crystal	symmetry	system	method	remark	result
ordered AlP0.5As0.5	#160	+3% biaxial strain in the (0001) plane	DFT-r2SCAN	-	energy relative to the unstrained cell 21.36 meV/atom; mean in-plane stress, positive in tension 5.071 GPa
HInO2	#31	-	DFT-r2SCAN	without LO-TO splitting	highest zone-center phonon frequency 2665 cm-1